At the DFT-r2SCAN level, interstitial B at the coincidence interface of tetragonal MoSi2(110) with N-terminated WC-type TaN(0001) (most stable interstitial site, one solute atom per 0.71 nm², matched at 4:9 surface cells, rotated by 0.1°, TaN strained by 2.8% and 2.5%) (remark: not checked against measurements; an idealized interface, with no sites tried inside the TaN) shows a segregation energy referenced to an interstitial site in bulk MoSi2 (negative values favor segregation) of -2.65 eV.